Within PBEsol+DMFT, a film, in (001) orientation, of Pt₂NiCu₃ (thickness: approx. 11 Å, indexing: ordered cell, substitution: Fe for outermost Cu) is found to have a largest lasting moment of a d shell in the paramagnet of 2.899 μB and a largest instantaneous moment of a d shell of 3.010 μB.